vdW-DF run on FeN4 (#2) finished: V/N = 7.9 Å3/atom
DFT (PBEsol) run on BaLaPd2Ga2 (#164) finished: lowest zone-centre optic mode frequency (negative when imaginary) = 59.10 cm-1
vdW-DF2 run on Li2InAlSe3S (#1) finished: enthalpy of formation = -1.22 eV atom⁻¹
DFT (r2SCAN) run on MgCdHg3S5 (#160) (remark: without LO-TO splitting) finished: maximum zone-center phonon frequency (no LO-TO splitting) = 359 cm-1
hybrid DFT (HSE06) run on BaCu3O4 (#65) (remark: doubtful) finished: net magnetic moment μ = 0.12 Bohr magnetons per atom
SCAN+rVV10 run on TlCl2Br (#8) finished: enthalpy of formation = -0.81 eV atom⁻¹
DFT (PBEsol) run on CdPb2SeTe2 (#119) (remark: doubtful) finished: harmonic mean of the directional hole effective masses = 1.116 m₀
DFT (r2SCAN) run on RbLiZnS2 (#15), (100) biaxial strain, ε = +4.5% finished: a = 7.377 angstrom, b = 11.68 angstrom, cell length c = 6.612 angstrom, density ρ = 3.171 g cm⁻³, average nearest-neighbor distance ⟨dNN⟩ = 2.626 angstrom, d_min(Zn–first shell) = 2.393 angstrom
DFT (r2SCAN) run on Zr5Ta (P-62m) finished: density of electronic states g(E) within roughly 0.2 eV on either side of the Fermi level = 1.206 states/eV per atom
AM05 run on W3Ru (#221) finished: theoretical band-gap energy = 0.00 eV
DFT (PBEsol) run on CuAgGeS2Te (#8), (010) biaxial strain, ε = -1.5% finished: V/N = 21.8 Å3/atom
DFT (PBEsol) run on Cs2CaMgAs2 (P-4m2) finished: V/N = 32.7 Å3/atom